DFT results

Formula  Space group  Case  Method  Remark  Result
melilite-type Ca₂ZnGe₂O₇  -  (001) facet  G0W0 from r²SCAN, with the vacuum from r²SCAN  about 3.4 eV more on a face of like energy; a learned potential puts a cut that couldn't be used 0.15 J/m² lower; the crystal distorts in a learned potential  G0W0 electron affinity of the most stable surface -0.26 eV; G0W0 ionization potential of the most stable surface 5.71 eV
zircon-type ScVO₄  I4₁/amd  (310) facet  r²SCAN  -  surface energy 0.77 J/m²
8H-SiC  P6₃mc  In_Si  r²SCAN, against HSE06's band edges  -  acceptor transition level relative to the valence band maximum 1.00 eV; energy separation between the deepest defect level and the nearest band edge 1.00 eV
YInSe₃  Cmc2₁  -  rev-vdW-DF2  -  theoretical bandgap energy 1.23 eV
Ti₄CuN₂  Cmcm  (130) facet  r²SCAN  -  work function Φ 3.85 eV
Pb₃SnTe₄  Pm3̄m  -  HSEsol  without spin-orbit coupling  theoretical bandgap energy 0.24 eV
ordered Mg₀.₆Cd₀.₄Se  I4̄m2  -  derived from a search for surface states (r²SCAN+rVV10)  may differ on a face or cut of like energy  bulk bandgap retention at the surface with a semilocal functional 95 %
CuZr7O16  P1  -  PBE0  -  theoretical bandgap energy 3.01 eV
monoclinic fergusonite-type HoNbO₄  -  -  r²SCAN+rVV10  -  shear modulus μ 69 GPa; Young's modulus 182 GPa
ordered Ta₀.₅Nb₀.₅O₂  I4₁/a  ion: Cu, by: interstitial, directions: 1  HSE06 (on a learned potential's structures, which DFT didn't relax again where its forces were small, with any size correction from that potential's own relaxations, and in HSE06's lattice)  -  HSE06 diffusion barrier for interstitial copper along the most favourable path 0.229 eV
Tb5Se4  R-3m  -  r²SCAN+rVV10  -  formation energy from the elements -1.82 eV atom⁻¹
Mg₆Zn₇  R3̄m  Heᵢ  r²SCAN  -  interstitial helium binding energy -2.11 eV; relaxation volume of one He interstitial 14.2 Å³; net cell magnetic moment change ΔM for one added He atom 0.00 Bohr magnetons
luzonite-type In₀.₂₅Ga₀.₇₅N  -  (111) facet  r²SCAN  may be polar  surface energy 2.31 J/m²
In4As3P  P-43m  -  r²SCAN  -  compression modulus 60 GPa
PbGeSe₂  Pmc2₁  -  optB86b-vdW  -  D_calc 6.67 g/cm3; formation energy ΔEcp relative to the most competing phases 38 meV per atom
MoZn₇  Fm3̄m  (100) facet, slab: large  BEEF-vdW, on RPBE's structures  -  E_ads(H) from BEEF-vdW -0.34 eV